Formula, Space group, System, Functional, E_vac − EF [eV]
PdNiAu2, P4/mmm, "(110) surface, 6.2 Å film", PBE, 5.16